Computed values

Compound & Symmetry & System & Functional & Remark & Result & measured \\
\hline
orthorhombic lithium thioindate & Pmmm & - & PET-OMAD-S (machine-learned potential) & - & lowest Γ-point phonon frequency excluding acoustic modes (imaginary reported as negative) -49.16 cm^-1 & - \\
rhombohedral SnTiBiNaO$_{6}$ & R3 & -3% axial strain in the [11-20] direction & DFT-PBEsol & - & lattice parameter c 13.98 angstrom; ρ 6.770 g cm⁻³; average distance from each atom to its closest neighbor 2.035 angstrom; shortest Sn–neighbor distance in the first coordination shell 2.016 angstrom; longest Sn–neighbour distance in the first coordination sphere 2.140 angstrom; mean transverse normal strain 1.098 % & - \\
trigonal WTaTi$_{2}$N$_{4}$ & P3m1 & (0001) in-plane biaxial strain of +3% & DFT-PBEsol & - & mean atomic volume 10.5 Å³ per atom & - \\
orthorhombic NbZr$_{2}$TiSi$_{8}$ & Pmm2 & - & DFT-r2SCAN & - & theoretical band-gap energy 0.00 eV & - \\
trigonal Si$_{5}$C$_{3}$Ge$_{2}$ & P3m1 & - & WC & - & DOS near E$_{F}$ (about ±0.2 eV) 0.209 states/eV per atom & - \\
TaNbC2 & P4/mmm & - & DFT (LDA) & doubtful: it includes the strain energy of another functional's geometry & formation energy -0.66 eV atom⁻¹ & - \\
trigonal ordered CdSe$_{0.5}$Te$_{0.5}$ & P3m1 & (0001) in-plane biaxial strain of +3% & PET-MAD-S 1.6 (machine-learned potential) & - & lowest Γ-point phonon frequency excluding acoustic modes (imaginary reported as negative) 33.57 cm^-1 & - \\
Ge5SiN8 & I-4 & - & DFT-PBEsol & - & bulk modulus K 205 GPa & - \\
orthorhombic germanium telluride & Cmcm & - & DFT (LDA) & - & theoretical band-gap energy 0.37 eV & GeTe (amorphous): optical gap 0.7 eV (298 K, Tauc extrapolation, optical absorption) \\
CsCl-type thorium monophosphide & - & - & PBEsol+SOC & - & theoretical band-gap energy 0.00 eV & ThP (rocksalt, Fm-3m): band gap 0 eV (metallic, no gap) \\
orthorhombic Zn$_{2}$BeSe$_{3}$ & Immm & - & DFT-PBEsol & - & formation energy -0.35 eV atom⁻¹ & - \\
orthorhombic Au$_{2}$K$_{2}$I$_{3}$F$_{3}$ & Fmm2 & - & DFT-PBE & doubtful & conduction-band effective mass 0.94 m₀ & - \\
cubic Rh$_{3}$Ru$_{5}$ & Im-3m & - & r2SCAN+rVV10 & doubtful & mean atomic volume 14.3 Å³ per atom & - \\
trigonal ordered Ge$_{1.5}$Si$_{1.5}$N$_{4}$ & P31c & (0001) in-plane biaxial strain of +2% & PBE0@PBE & - & theoretical minimum direct band gap 5.429 eV & - \\
trigonal lanthanum yttrium oxide & P3m1 & +4.5% biaxial strain parallel to (10-10), zero out-of-plane strain & MACE-MPA-0+D3(BJ) (machine-learned potential) & - & ΔE vs. the undeformed cell 43.42 meV atom⁻¹; average of the two in-plane principal stresses (tension taken as positive) 9.387 GPa & - \\
trigonal Ni$_{2}$Pd$_{5}$Co$_{3}$ & P3m1 & - & DFT-PBE & - & mean atomic volume 13.4 Å³ per atom & - \\
tetragonal sodium disilicate & P4/mmm & (100) in-plane biaxial strain of -1% & DFT (LDA) & - & ΔE vs. the undeformed cell 0.006 meV atom⁻¹; average of the two in-plane principal stresses (tension taken as positive) -0.462 GPa & - \\
Bi2SbGaTe6 & Cm & +1% biaxial strain in the (100) plane & rev-vdW-DF2 & - & ΔE vs. the undeformed cell 1.030 meV atom⁻¹; average of the two in-plane principal stresses (tension taken as positive) 0.527 GPa & - \\
hexagonal Ga$_{2}$CGe & P6$_{3}$/mmc & - & DFT-PBE & - & mean atomic volume 14.7 Å³ per atom & - \\
orthorhombic ordered In$_{0.5}$Ga$_{0.5}$P$_{0.75}$Sb$_{0.25}$ & Amm2 & Pm ordering & PET-OMat-S+D3(BJ) (machine-learned potential) & - & mean atomic volume 24.9 Å³ per atom & - \\
Al2PSb & R3m & - & PET-OMat-S (machine-learned potential) & - & mean atomic volume 25.3 Å³ per atom & - \\
orthorhombic ordered In$_{0.5}$Ga$_{0.5}$As$_{0.5}$Sb$_{0.5}$ & Pmm2 & (010) in-plane biaxial strain of -0.75% & SCAN & - & ΔE vs. the undeformed cell 1.134 meV atom⁻¹; average of the two in-plane principal stresses (tension taken as positive) -0.759 GPa & - \\
HfSnO4 & P4/mmm & - & DFT-PBE & doubtful: it includes the strain energy of another functional's geometry & formation energy -2.30 eV atom⁻¹ & - \\
rhombohedral InSbSe$_{2}$Te & R3m & (0001) in-plane biaxial strain of -2% & GW (G0W0@PBE) & doubtful: the step to a band edge, which was taken from another method's bands, may not hold here & theoretical minimum direct band gap 0.398 eV & - \\
tetragonal HgVLu & I4mm & - & DFT-PBEsol & not the ground state & DOS near E$_{F}$ (about ±0.2 eV) 0.990 states/eV per atom; average electron speed at the Fermi level 2.065 10⁵ m/s; spin polarization P close to the Fermi level 27.60 %; largest atomic spin magnetic moment 2.423 μ_B & - \\
Ca2BiTaO6 & I4/m & at 8 GPa & HSE06@PBE & - & theoretical minimum direct band gap 3.445 eV & - \\
tetragonal ordered Sc$_{0.5}$Ga$_{0.5}$BN$_{2}$ & P-42m & +0.8% axial strain in the [110] direction & GW (G0W0@PBE) & - & theoretical band-gap energy 3.42 eV & - \\
cubic AlRu$_{2}$W & Fm-3m & - & DFT-r2SCAN & - & theoretical band-gap energy 0.00 eV & - \\
trigonal Sn$_{2}$CuAu & P-3m1 & - & DFT-PBE & - & DOS near E$_{F}$ (about ±0.2 eV) 0.333 states/eV per atom; average electron speed at the Fermi level 11.18 10⁵ m/s; modulus of rigidity (Hill average) 26.63 GPa; E$_{Hill}$ 71.54 GPa; elastic stiffness constant C$_{11}$ 102.2 GPa; elastic stiffness constant C$_{12}$ 67.20 GPa & - \\
rhombohedral AlInO$_{3}$ & R32 & (10-10) in-plane biaxial strain of -1.2% & DFT-PBE & - & lattice parameter c 13.61 angstrom; ρ 5.861 g cm⁻³; average distance from each atom to its closest neighbor 1.976 angstrom; shortest Al–neighbor distance in the first coordination shell 1.920 angstrom; longest Al–neighbour distance in the first coordination sphere 2.007 angstrom; strain perpendicular to the (10-10) plane 1.015 % & - \\
monoclinic ordered Ga$_{0.75}$Al$_{0.25}$P$_{0.25}$Sb$_{0.75}$ & Cm & - & DFT-r2SCAN & doubtful: it includes the strain energy of another functional's geometry & formation energy -0.27 eV atom⁻¹ & - \\
trigonal hafnium disulfide & P-3m1 & in the unit cell of NbS$_{2}$ & r2SCAN+rVV10 & - & DOS near E$_{F}$ (about ±0.2 eV) 0.057 states/eV per atom & - \\